Formula  Symmetry  Case  Method  Remark  Result
KNaF2  Fd-3m  -  r2SCAN+rVV10  -  ΔEf -2.94 eV per atom
FeAl(PO4)2  C2  -  r2SCAN+U  -  calculated Eg^dir 3.45 eV
Au5BrCl4  C2/m  -  HSE06  -  calculated energy band gap 2.72 eV
PbLa4I5  C2/m  -  PBE  -  volume 41.6 Å3/atom
Cs2Ba3SiCl4  Immm  -  HSEsol  -  calculated Eg^dir 0.44 eV; density ρ 3.76 g/cm3; E_hull (compound itself excluded from the hull) 29 meV/atom
CaMg5P4  P-3m1  -  HSE06  -  calculated energy band gap 1.97 eV
LiBeBN2  Cccm  -  r2SCANh  -  calculated Eg^dir 5.36 eV; density ρ 1.87 g/cm3; E_hull (compound itself excluded from the hull) 82 meV/atom
Gd3CrO6  R-3  -  r2SCAN+U  -  volume 14.0 Å3/atom
HgTiO3  R3c  -  HSE06  -  calculated Eg^dir 2.79 eV
SrAs2O6  P-31m  -  r2SCAN  -  volume 12.5 Å3/atom
Al2B2P2O11  C2  -  r2SCAN  -  volume 17.6 Å3/atom
NaMnFeAs2  P4_2/mmc  -  r2SCAN  -  density ρ 4.61 g/cm3; E_hull (compound itself excluded from the hull) 45 meV/atom; cohesive energy of the solid 3.35 eV per atom; D(EF) 0.24 per eV per atom
RbInSn2Te6  P1  -  r2SCAN+rVV10  -  volume 38.8 Å3/atom
UNSe  R-3m  -  r2SCAN  the magnetic order is undecided  net spin moment 0.00 μB per atom
YPdAu4  R3m  -  r2SCAN  -  volume 18.9 Å3/atom
zavaritskite (BiOF)  P4/nmm  compare: structure  BEEF-vdW  -  formation energy calculated with the BEEF-vdW functional -1.875 eV per atom; standard deviation σ_BEEF of the formation energy E_f 0.208 eV per atom; uncertainty in the energy above the trial's reported lower-energy polymorph 18 meV/atom; fraction of the ensemble placing it below the lower-energy structure in its trial report 30 %
Ti2FeRh5B2  P4/mbm  compare: mixture  PBEsol against the same mixture  -  formation energy with respect to competing phases (PBEsol) 58 meV/atom
TlCaI3  Cmcm  -  HSEsol  -  net spin moment 0.00 μB per atom
LiNbF6 (lithium hexafluoroniobate)  C222_1  -  r2SCAN  -  density ρ 2.80 g/cm3; cohesive energy of the solid 5.01 eV per atom
LaIr  Fm-3m  -  PBE  -  density ρ 10.59 g/cm3; cohesive energy of the solid 6.23 eV per atom; D(EF) 0.12 per eV per atom
Lu2Au2Sn  P4_2/mnm  -  r2SCAN  -  ΔEf -0.87 eV per atom
BaVCoAs2  P4/nmm  -  r2SCAN  -  site magnetic moment (max.) 1.49 μ_B; magnetic polarization J 0.00 T; absolute DOS spin polarization at EF 0.0 %; energy of the lowest non-ferromagnetic order relative to the ferromagnetic state -57 meV per magnetic atom
KCo2Te2  Cmmm  -  r2SCAN  -  density ρ 5.42 g/cm3; E_hull (compound itself excluded from the hull) 86 meV/atom; cohesive energy of the solid 3.34 eV per atom
CeZnSn  P-6m2  -  r2SCAN  -  site magnetic moment (max.) 1.11 μ_B; absolute DOS spin polarization at EF 69 %